Simulation summary

## lanthanum yttriate (#148), R-3 configuration, 56% heteroatomic pairs
DFT-r2SCAN results
remark: doubtful: a label or description may not fit the structure that was computed
relative energy vs. the R-3 ordering with 61% heteroatomic pairs: -7.006 meV atom⁻¹